| crystal | symmetry | case | functional | result |
|---|---|---|---|---|
| L11 CoPt | - | (11-20) slab, 6.8 Å thick film | DFT (PBEsol) | DOS within ~0.2 eV of EF 1.355 states/eV per atom; spin polarization near EF -60.40 %; max. atomic spin moment ms 2.021 Bohr magnetons |
| titanium diantimonide (TiSb2) | I4/mcm | (101) slab, 6.5 Å thick film | DFT (LDA) | DOS within ~0.2 eV of EF 0.749 states/eV per atom |